Computed values

Task: estimate the r2SCAN+rVV10 result for TiO<sub>2</sub> (anatase, 8 f.u.) with Ga on 2 of the Ti sites and 2 Li in interstitial positions (lowest-energy configuration in the search, zero-stress geometry, symmetry P-1) (remark: not checked against measurements).
Answer: average Ti–ligand bond length 1.954 Å, min. Ti bond length 1.906 Å, Ti effective coordination number 6, Δr<sub>max</sub>(Ti) from the ideal site 0.06 Å, average Ga–ligand bond length 1.976 Å and min. Ga bond length 1.949 Å

Q: What does r2SCAN+rVV10 give for TiO<sub>2</sub> (rutile) ((101)-oriented film under +1% biaxial strain, space group P1) (remark: not checked against measurements; its symmetry isn't settled)?
A: The average Ti–ligand bond length is 1.958 Å, the min. Ti bond length is 1.907 Å, the Ti effective coordination number is 5.9, the Δr<sub>max</sub>(Ti) from the ideal site is 0.06 Å and the Δr<sub>max</sub>(O) from the ideal site is 0.01 Å.

Task: estimate the r2SCAN+rVV10 result for rutile TiO<sub>2</sub> with 3 Ti replaced by Si in a supercell of 8 formula units (P-1, one SQS, σ<sub>ij</sub> = 0) (remark: not checked against measurements; functionals give different space groups).
Answer: average Ti–ligand bond length 1.938 Å, min. Ti bond length 1.822 Å, Ti effective coordination number 5.7, Δr<sub>max</sub>(Ti) from the ideal site 0.14 Å, average Si–ligand bond length 1.760 Å and min. Si bond length 1.708 Å

Task: estimate the r2SCAN+rVV10 result for a rutile TiO<sub>2</sub>/ZrO<sub>2</sub> (100) superlattice (alternating 2 and 2 cation planes, zero stress, space group Pc) (remark: not checked against measurements).
Answer: average Ti–ligand bond length 1.930 Å, min. Ti bond length 1.844 Å, Ti effective coordination number 5, Δr<sub>max</sub>(Ti) from the ideal site 0.24 Å, average Zr–ligand bond length 2.087 Å and min. Zr bond length 2.070 Å

Task: estimate the r2SCAN+rVV10 result for rutile TiO<sub>2</sub> with 1 Ti replaced by Sn in a supercell of 8 formula units (C2/m film, (110) orientation, epitaxially clamped to RuO<sub>2</sub>) (remark: not checked against measurements).
Answer: average Ti–ligand bond length 1.959 Å, min. Ti bond length 1.861 Å, Ti effective coordination number 5.8, Δr<sub>max</sub>(Ti) from the ideal site 0.15 Å, average Sn–ligand bond length 2.041 Å and min. Sn bond length 1.981 Å

Q: What does r2SCAN+rVV10 give for (Zn, F)-codoped TiO<sub>2</sub> in the α-PbO<sub>2</sub> structure (1 Zn_Ti + 2 F_O in 8 f.u.) (most favorable arrangement found, P1 symmetry, no external stress) (remark: not checked against measurements; the α-PbO2-type cell's phonons weren't tested)?
A: The average Ti–ligand bond length is 1.933 Å, the Ti effective coordination number is 5.5, the average Zn–ligand bond length is 2.040 Å and the Zn effective coordination number is 5.4.

Q: What does r2SCAN+rVV10 give for TiO<sub>2</sub> (anatase, 8 f.u.) with Al on 2 of the Ti sites and 2 H in interstitial positions (most favorable arrangement found, P21 symmetry, no external stress) (remark: not checked against measurements)?
A: The average Ti–ligand bond length is 1.935 Å, the Ti effective coordination number is 5.7, the average Al–ligand bond length is 1.900 Å, the Al effective coordination number is 5.8, the average H–ligand bond length is 0.986 Å and the H effective coordination number is 1.

Q: What does r2SCAN+rVV10 give for anatase-type TiO<sub>2</sub> (I41/amd film, (001) orientation, epitaxially clamped to SrVO<sub>3</sub>) (remark: not checked against measurements)?
A: The average Ti–ligand bond length is 1.953 Å, the min. Ti bond length is 1.945 Å, the Ti effective coordination number is 6, the Δr<sub>max</sub>(Ti) from the ideal site is 0.00 Å and the Δr<sub>max</sub>(O) from the ideal site is 0.02 Å.